Zr2W2C3 [R3m], -0.5% biaxial strain in the (0001) plane; r²SCAN; density of states within about 0.2 eV of the Fermi energy: 0.402 states/eV per atom; strain energy: 0.893 meV per atom; ⟨σ∥⟩ (tension positive): -2.377 GPa
ordered CGe0.5Si0.5 [C2/m, #12]; PBEsol; density of states within about 0.2 eV of the Fermi energy: 0.159 states/eV per atom
SnSi4CGe4 [Cm, #8], biaxially strained by -0.8% in the (001) plane; r²SCAN; density of states within about 0.2 eV of the Fermi energy: 0.069 states/eV per atom; strain energy: 1.549 meV per atom; ⟨σ∥⟩ (tension positive): -1.511 GPa
CdGa2SnO6 [P-6m2, #187], under 9 GPa; r²SCAN; density of states within about 0.2 eV of the Fermi energy: 0.092 states/eV per atom
Ru5Pt3 [P-6m2, #187]; PBEsol; density of states within about 0.2 eV of the Fermi energy: 1.099 states/eV per atom; G_VRH: 105.4 GPa; Young's modulus (Voigt–Reuss–Hill average): 284.7 GPa; elastic stiffness constant C11: 557.5 GPa; elastic stiffness constant C12: 206.2 GPa; elastic stiffness constant C13: 205.4 GPa
WC-type NbN [P-6m2], +2% uniaxial strain along [0001]; LDA+SOC; density of states within about 0.2 eV of the Fermi energy: 0.109 states/eV per atom
hcp Cu [P63/mmc], +1.2% biaxial strain in the (11-20) plane; WC; density of states within about 0.2 eV of the Fermi energy: 0.328 states/eV per atom; Fermi-surface average of vF: 9.626 10⁵ m/s; ⟨σ∥⟩ (tension positive): 2.870 GPa
HfVSi4 [Amm2, #38], under 10 GPa; PBE; density of states within about 0.2 eV of the Fermi energy: 0.550 states/eV per atom
HfNbSe4, two-dimensional (2D) nanosheet; WC (remark: doubtful); density of states within about 0.2 eV of the Fermi energy: 0.434 states/eV per atom
CsTiCl3 [P63/mmc, #194], biaxially strained by -1.5% in the (0001) plane; RPBE; density of states within about 0.2 eV of the Fermi energy: 0.557 states/eV per atom; degree of spin polarisation around EF: 87.71 %
MnFePd3Ni3 [Pmmm, #47]; r2SCAN+rVV10; density of states within about 0.2 eV of the Fermi energy: 0.471 states/eV per atom; degree of spin polarisation around EF: -42.94 %; maximum spin magnetic moment on a single atom: 3.986 Bohr magnetons
NaSn3 [Pm-3m], -2.4% uniaxial strain along [001]; LDA; density of states within about 0.2 eV of the Fermi energy: 0.407 states/eV per atom; axial stress under uniaxial loading (tensile positive): -0.730 GPa
TiNiSi4 [R-3m, #166]; PBEsol; density of states within about 0.2 eV of the Fermi energy: 0.342 states/eV per atom; G_VRH: 80.26 GPa; Young's modulus (Voigt–Reuss–Hill average): 202.7 GPa; elastic stiffness constant C11: 229.0 GPa; elastic stiffness constant C12: 113.1 GPa; elastic stiffness constant C13: 74.35 GPa
Y2BiO2 [I4/mmm, #139], +1.5% equibiaxial strain in (001), other strain components zero; PBE (remark: doubtful); density of states within about 0.2 eV of the Fermi energy: 0.127 states/eV per atom
Sr2RuNbO6 [C2/m, #12], +2% uniaxial strain parallel to [010]; PBEsol; density of states within about 0.2 eV of the Fermi energy: 0.331 states/eV per atom; degree of spin polarisation around EF: -71.22 %; maximum spin magnetic moment on a single atom: 0.751 Bohr magnetons; strain energy: 2.769 meV per atom; axial stress under uniaxial loading (tensile positive): 3.773 GPa
Sc2Pd3Al3 [P-4m2, #115], biaxially strained by +0.75% in the (001) plane; PBEsol; density of states within about 0.2 eV of the Fermi energy: 0.749 states/eV per atom; strain energy: 0.917 meV per atom; ⟨σ∥⟩ (tension positive): 1.087 GPa